First-principles data

gaseous MgH(NEt2), name: (diethylamido)hydridomagnesium by ωB97M-V//ωB97X-D3(BJ) (remark: the ion is at best metastable) → proportion of Mg 3s character in the extra electron's orbital in the optimised anion structure 42 %, proportion of H 1s character in the extra electron's orbital in the optimised anion structure 14 %, added-electron orbital character not attributable to occupied free-atom shells (geometry-optimized anion) 40 %, rms radius of the added electron's orbital at the anion equilibrium geometry 2.6 Å